Within ωB97M-V//r²SCAN+rVV10, tetraisopropoxohafnium adsorbed on a full inhibitor layer of (dimethylamino)trimethylsilane (bound by SiMe3(NMe2) + H* → SiC3H9* + C2H7N; 2.5 per nm²) on amorphous HfO₂ surface bearing 6.7 OH groups per nm² (1.19 nm² cell) (remark: not checked against measurements; crowded by its periodic images; one patch of a glass that a learned potential made) is found to have a molecular adsorption energy (negative if bound) of -1.24 eV. AlCl3 adsorbed on a full inhibitor layer of butanethiol (bound by BuSH → C4H9S* + ½ H2; 6.1 per nm²) on W (110), bare (1.48 nm² cell) was studied in rev-vdW-DF2//r²SCAN+rVV10 (remark: not checked against measurements), where its molecular adsorption energy (negative if bound) equals -0.36 eV. (1,3-cyclohexadiene)(p-cymene)ruthenium adsorbed on a full inhibitor layer of bis(dimethylamino)dimethylsilane (bound by SiMe2(NMe2)2 → SiC4H12N* + C2H6N*; 1.1 per nm²), less one molecule per cell, on clean TiN(100) (1.78 nm² cell) was studied in optB88-vdW//r²SCAN+rVV10 (remark: not checked against measurements), where its molecular adsorption energy (negative if bound) equals -1.49 eV. Within r²SCAN+rVV10, HfCl4 adsorbed on a full inhibitor layer of (dimethylamino)trimethylsilane (bound by SiMe3(NMe2) + H* → SiC3H9* + C2H7N; 2.5 per nm²), less one molecule per cell, on low-cristobalite SiO₂(101) carrying 4.9 single (non-geminal) silanols per nm² (1.63 nm² cell) (remark: not checked against measurements) is found to have a molecular adsorption energy (negative if bound) of -1.13 eV.